When cubic Cs3HO4S (space group No. 215) is calculated with GGA-PBEsol (remark: without LO-TO splitting), the highest-frequency Γ mode without LO–TO splitting is 1052 1/cm. We ran r²SCAN on monoclinic Pb4SSe3 (space group No. 8) (remark: without LO-TO splitting) and found that its highest-frequency Γ mode without LO–TO splitting is 262 1/cm.